Simulation summary

With PET-OMat-S (machine-learned potential), we obtain for HfZr2N3 [P-3m1] (+0.5% uniaxial strain along [11-20]) an energy relative to the unstrained cell of 0.373 meV/atom and a uniaxial stress, positive in tension of 1.955 GPa.

With WC, we obtain for Al7P3As2Sb2 [R3m] a hole mass (harmonic mean over directions) of 0.262 m_e.

Calculations on Sn3SeO6 [P-1] (+0.8% biaxial strain in the (001) plane) with rev-vdW-DF2 yield a lattice constant a of 5.661 Å, a lattice constant b of 7.292 Å, a lattice constant c of 8.180 Å, a density of 5.331 g/cm³, a mean distance to the nearest neighbour of 1.939 Å and a shortest distance from Sn to its first shell of neighbours of 2.166 Å.

Calculations on ordered Si0.5Ge0.5 [Pmma] (-1% biaxial strain in the (100) plane) with PET-OMAD-S (machine-learned potential) yield an energy relative to the unstrained cell of 2.229 meV/atom and a mean in-plane stress, positive in tension of -1.665 GPa.

With HSE06 hybrid DFT, we obtain for a free-standing 2D crystal of PtS2 (+4% biaxial strain in its plane) an electron affinity of 4.57 eV.

With PBE+D3(BJ), we obtain for VPt2Se4Te2 [C2/m] (-1.6% uniaxial strain along [010]) a volume of 21.5 Å³/atom.

With DFT-LDA, we obtain for ordered Ta0.5Nb0.5N [Cm] (+2.4% uniaxial strain along [001]) a density of states within about 0.4 eV of the Fermi level of 0.133 states/eV per atom and a uniaxial stress, positive in tension of 10.40 GPa.

With DFT (PBEsol), we obtain for CrMoO6 [P4/mmm] (at 2.5 GPa) (remark: doubtful) a lattice constant a of 3.693 Å, a lattice constant c of 7.326 Å, a density of 4.053 g/cm³, a mean distance to the nearest neighbour of 1.820 Å and a mean distance from the Cr site to its 6 nearest neighbours of 1.823 Å.